According to DFT (LDA), a (010)-oriented YNbN₂ surface (space group Pnma) (film 6.5 angstroms in thickness) (remark: doubtful: it includes the strain energy of another functional's geometry) has a surface energy σ of 2.49 J/m².

At the DFT (LDA) level, a (010)-oriented ordered Ba₀.₅Ca₁.₅Ge surface (space group Pmc2₁) (film 9.0 angstroms in thickness) (remark: doubtful: it includes the strain energy of another functional's geometry) shows a surface energy σ of 0.82 J/m².

According to rev-vdW-DF2, a (100)-oriented CaMnSb₂ surface (space group P4/nmm) (film 10.7 angstroms in thickness) (remark: not the ground state; doubtful: it includes the strain energy of another functional's geometry) has a surface energy σ of 0.87 J/m².

At the DFT-PBEsol level, the (001) surface of IrBi2 (space group C2/m) (5.8 Å film) (remark: doubtful: the cells may differ in a second way, such as a distortion that only some of them made, so their differences needn't come from the stated change) shows a surface energy σ of 0.55 J/m².